CaH2P2O7 (C2/c)
functional: r2SCAN meta-GGA
volume: 11.9 Å³ per atom

Gd2Mg3Ni2 (Cmmm)
functional: GGA-PBEsol
resistivity at 300 K (a): 21 μΩ cm
resistivity at 300 K (b): 43 μΩ cm
resistivity at 300 K (c): 23 μΩ cm

Ba4OBr6 (P6_3mc)
functional: r²SCAN+rVV10
highest phonon frequency: 347 cm-1
highest longitudinal phonon frequency at gamma: 347 cm-1
mean phonon frequency: 109 cm-1
Debye temperature of the mean phonon frequency: 209 K
widest phonon gap: 142 cm-1
zero point energy: 20.3 meV/atom

lanthanum indium sulfide (LaInS3) (Pnma), hole transport
functional: HSE06+SOC
Seebeck coefficient at 900 K (doping 1e+18 per cm³): 737 μV/K
Seebeck coefficient at 900 K (doping 1e+19 per cm³): 538 μV/K
Seebeck coefficient at 900 K (doping 1e+20 per cm³): 340 μV/K
Seebeck coefficient at 900 K (doping 1e+21 per cm³): 144 μV/K

gallium selenide (Ga2Se3) (I4_1md)
functional: r²SCAN+rVV10
rms displacement along one axis at 298 K (Ga): 0.118 Å
rms displacement along one axis at 298 K (Se): 0.134 Å

LaAgTeSe (P2_1/c)
functional: r²SCAN+rVV10 and r²SCAN
strongest infrared line: 141 cm-1
strongest infrared line's intensity: 200 km/mol
total infrared intensity: 921 km/mol
highest polar longitudinal frequency: 189 cm-1

potassium sulfide (K2S5) (P2_12_12_1), hole transport
functional: r²SCAN+SOC
Seebeck coefficient at 900 K (doping 1e+18 per cm³): 769 μV/K
Seebeck coefficient at 900 K (doping 1e+19 per cm³): 570 μV/K
Seebeck coefficient at 900 K (doping 1e+20 per cm³): 372 μV/K
Seebeck coefficient at 900 K (doping 1e+21 per cm³): 179 μV/K

orthorhombic perovskite NdRhO3, T = 600 K
functional: r2SCAN meta-GGA
frequency below which heat is carried (50%): 72 cm-1
frequency below which heat is carried (90%): 220 cm-1

beta-CrPO4
functional: PBEsol+U
static dielectric constant: 8.2

Ga4Sb3As (I-42m), electrons
functional: HSE06+SOC
highest power factor over relaxation time (with a coefficient of at least 100 microvolt per K, 300 K): 4.2 ×10¹⁰ W/(m K² s)
highest power factor over relaxation time (with a coefficient of at least 100 microvolt per K, 600 K): 17 ×10¹⁰ W/(m K² s)
highest power factor over relaxation time (with a coefficient of at least 100 microvolt per K, 900 K): 52 ×10¹⁰ W/(m K² s)

NaSCN·2H2O (C2/c), holes
functional: HSE06+SOC
Seebeck coefficient at 600 K (doping 1e+18 per cm³): 724 μV/K
Seebeck coefficient at 600 K (doping 1e+19 per cm³): 526 μV/K
Seebeck coefficient at 600 K (doping 1e+20 per cm³): 327 μV/K
Seebeck coefficient at 600 K (doping 1e+21 per cm³): 133 μV/K

CsAlSiO4 (Pna2_1), electron carriers
functional: HSE06+SOC
Seebeck coefficient at 300 K (doping 1e+18 per cm³): -385 μV/K
Seebeck coefficient at 300 K (doping 1e+19 per cm³): -196 μV/K
Seebeck coefficient at 300 K (doping 1e+20 per cm³): -58 μV/K

Zr5GeSb3 (P63/mcm)
functional: r2SCAN meta-GGA
plasma energy: 2.8 eV
root mean square Fermi speed: 0.36 ×10⁶ m/s
states of both spins at Fermi level: 0.47 per eV per atom
electron phonon coupling lambda: 0.39
transport electron phonon coupling: 0.39
phonon energy below which half of the transport coupling lies: 17 meV

silver chromium fluoride (Ag3CrF8) (C222)
functional: r²SCAN+U
remark: has imaginary modes; without LO-TO splitting
highest zone-center phonon frequency: 560 cm⁻¹

15R-SiC
functional: r2SCAN meta-GGA
strongest infrared line: 800 cm-1
strongest infrared line's intensity: 1691 km/mol
total infrared intensity: 2590 km/mol
highest polar longitudinal frequency: 978 cm-1
measured: SiC (cubic, F-43m): zone-centre LO phonon = 972.2 cm⁻¹ (298 K, Raman scattering)

tin sulfide (SnS2) (Fd-3m)
functional: r2SCAN meta-GGA
electron Frohlich coupling: 1.05
electron polaron binding: 36 meV
electron polaron mass: 0.53 m_e
hole Frohlich coupling: 1.71
hole polaron binding: 58 meV
hole polaron mass: 1.4 m_e

magnesium cadmium sulfide (MgCdS2) (R-3m), T = 300 K
functional: r2SCAN meta-GGA
cubic forces at classical thermal displacements percent of harmonic: 23
four phonon percent of heat carrying phonons scattering: 11
tunnelling percent of conductivity: 13

beta-SbO2, electron carriers
functional: r²SCAN+SOC
highest power factor over relaxation time (300 K): 7.9 ×10¹⁰ W/(m K² s)
highest power factor over relaxation time (600 K): 18 ×10¹⁰ W/(m K² s)
highest power factor over relaxation time (900 K): 28 ×10¹⁰ W/(m K² s)

β-GaO(OH)
functional: r2SCAN meta-GGA
mean phonon frequency (Ga): 231 cm-1
mean phonon frequency (O): 487 cm-1
mean phonon frequency (H): 1679 cm-1

Al2TeS2 (I4_1md)
functional: r²SCAN+rVV10 and r²SCAN
largest shear thickness coupling k2: 1.1 %
largest clamped film e31f: 0.17 C/m²
largest harvesting figure: 0.52 GPa

gold oxide (AuO) (C2/c), hole transport
functional: r²SCAN+SOC
remark: The undoped crystal's own electrons and holes change the coefficient by 10 μV/K or more up to 10²⁰ per cm³ at 300 K, up to 10²¹ at 600 K and up to 10²¹ at 900 K, and the second set's often at heavier doping and lower temperature too. Those values, of which some even have their sign reversed, hang on the overlap, and on giving electrons and holes the same relaxation time. r2SCAN can close a real gap. HSE06 gives these bands a gap of 0.08 eV
highest power factor over relaxation time (300 K): 4.8 ×10¹⁰ W/(m K² s)
highest power factor over relaxation time (600 K): 9.2 ×10¹⁰ W/(m K² s)
highest power factor over relaxation time (900 K): 9.6 ×10¹⁰ W/(m K² s)

V4AuGaC2 (P-6m2)
functional: r2SCAN meta-GGA
plasma energy (a): 3.8 eV
plasma energy (c): 2.2 eV

indium aluminum phosphide (InAl2P3) (Cc)
functional: r2SCAN meta-GGA
elastic constant (C46): -13.6 GPa

Co3O2F4 (P21/c)
functional: r²SCAN+U
remark: without LO-TO splitting
highest zone-center phonon frequency: 757 cm⁻¹